DFT results

Ti at the Cu(111)/Ti-terminated TiN(111) coincidence interface, solute on the most compressed Cu site, one per 0.66 nm², 4:3 cell match, 30° rotation, TiN strain -2.4% and -2.4%
functional: r2SCAN
remark: not checked against measurements; an idealized interface, with no sites tried inside the TiN
impurity segregation energy with respect to the substitutional position in bulk Cu (negative = attractive): -0.10 eV

gas-phase dissociation SnEtCl3⁺ → SnCl3 + C2H5⁺
functional: ωB97M-V//ωB97X-D3(BJ)
remark: not checked against measurements
0 K dissociation energy: 0.91 eV

α-GaN, Mn(Ga) center, μ_tot(q = +1) = 3 μB, μ_tot(q = 0) = 4 μB
functional: DD-r2SCAN
total mass-weighted distortion ΔQ (+1/0): 1.30 amu^½ Å
peak atomic displacement for the +1/0 charge-state pair: 0.13 angstrom

amorphous Si3N4 surface with 4.3 F atoms and 4.3 NH groups per nm², tricarbonyl(trimethylenemethane)ruthenium adsorbed, supercell area of 1.16 nm²
functional: transition-state theory on rev-vdW-DF2//r2SCAN+rVV10
remark: not checked against measurements; one patch of a glass that a learned potential made; the slab has a lower form
Arrhenius desorption activation energy of the intact molecule at 250 °C: 0.48 eV
common logarithm of k_des in s⁻¹ for the molecularly adsorbed species leaving intact at 150 °C: 11.4
common logarithm of k_des in s⁻¹ for the molecularly adsorbed species leaving intact at 250 °C: 12.5